| compound | symmetry | case | theory | remark | WF [eV] |
|---|---|---|---|---|---|
| orthorhombic MnRu3 | Pmmn | (100) surface, slab thickness = 8.3 Å | TASK | doubtful | 4.4 |